First-principles data

3C-SiC (F-43m) with Sb on 3.12% of the C sites (1.5×10²¹ cm⁻³), periodic array of neutral dopants, at the undoped r2SCAN lattice, no spin-orbit coupling / HSE06 on r²SCAN geometries (remark: not checked against measurements) / mean energy of the second-lowest Sb p level in the valence band (above the valence band edge) -0.140 eV / bottom of the second-lowest Sb p level in the valence band (above the valence band edge) -0.140 eV / top of the second-lowest Sb p level in the valence band (above the valence band edge) -0.140 eV / filling of the second-lowest Sb p level in the valence band 100 % / share on Sb of the second-lowest Sb p level in the valence band 30 %